With r2SCAN+rVV10 and r2SCAN, we obtain for CsCuS₄ [#19] a single-crystal elastic constant C11 of 87.0 GPa, a single-crystal elastic constant C12 of 10.3 GPa, a single-crystal elastic constant C13 of 7.3 GPa, a single-crystal elastic constant C22 of 29.7 GPa, a single-crystal elastic constant C23 of 9.7 GPa and a single-crystal elastic constant C33 of 32.7 GPa.

With r2SCAN+rVV10 and r2SCAN, we obtain for SnGeS2 [Pmn21] a single-crystal elastic constant C44 of 25.1 GPa, a single-crystal elastic constant C55 of 38.6 GPa and a single-crystal elastic constant C66 of 26.7 GPa.

Calculations on Cu₂BeGeTe₄ [#82] with r2SCAN+rVV10 and r2SCAN yield a single-crystal elastic constant C11 of 87.9 GPa, a single-crystal elastic constant C12 of 46.1 GPa, a single-crystal elastic constant C13 of 46.1 GPa, a single-crystal elastic constant C33 of 85.9 GPa, a single-crystal elastic constant C44 of 41.1 GPa and a single-crystal elastic constant C66 of 41.7 GPa.

Calculations on AgBiW₂O₈ [#82] with DFT (r2SCAN) yield a single-crystal elastic constant C11 of 140 GPa, a single-crystal elastic constant C12 of 81.0 GPa, a single-crystal elastic constant C13 of 63.8 GPa, a single-crystal elastic constant C33 of 123 GPa, a single-crystal elastic constant C44 of 22.5 GPa and a single-crystal elastic constant C66 of 38.9 GPa.

With r2SCAN+rVV10 and r2SCAN, we obtain for Ba₂Ca₂BiSbS [#107] a single-crystal elastic constant C11 of 90.9 GPa, a single-crystal elastic constant C12 of 14.6 GPa, a single-crystal elastic constant C13 of 11.7 GPa, a single-crystal elastic constant C33 of 82.7 GPa, a single-crystal elastic constant C44 of 16.5 GPa and a single-crystal elastic constant C66 of 26.6 GPa.

With DFT (r2SCAN), we obtain for Ga5P3Se2S [Pmm2] a single-crystal elastic constant C44 of 38.7 GPa, a single-crystal elastic constant C55 of 50.5 GPa and a single-crystal elastic constant C66 of 18.6 GPa.

Calculations on CaMgSc₄S₈ [#160] with DFT (r2SCAN) yield a single-crystal elastic constant C11 of 103 GPa, a single-crystal elastic constant C12 of 59.4 GPa, a single-crystal elastic constant C13 of 52.8 GPa, a single-crystal elastic constant C33 of 99.6 GPa, a single-crystal elastic constant C44 of 13.0 GPa and a single-crystal elastic constant C14 of 7.4 GPa.

With DFT (r2SCAN), we obtain for GaAlS₃ [#9] a single-crystal elastic constant C11 of 57.9 GPa, a single-crystal elastic constant C12 of 18.6 GPa, a single-crystal elastic constant C13 of 17.5 GPa, a single-crystal elastic constant C22 of 61.1 GPa, a single-crystal elastic constant C23 of 23.0 GPa and a single-crystal elastic constant C33 of 109 GPa.